First-principles data

Task: estimate the DFT-r2SCAN result for CuMgPd₂ in P4/mmm (with the lattice vectors of MgPtPd₂) (remark: without LO-TO splitting).
Answer: top optical phonon 246 cm⁻¹